Simulation summary

LiMnS2 [Pnnm] was studied in r2SCAN+rVV10, where its current spin polarization P (maximized over direction) equals 0.0 %, its largest altermagnetic band splitting equals 0.00 eV, its average altermagnetic (AM) splitting of opposite-spin bands equals 0.000 eV and its altermagnetic (AM) stabilisation energy ΔE = min(E_non-AM) − min(E_AM) equals -85.1 meV per magnetic atom.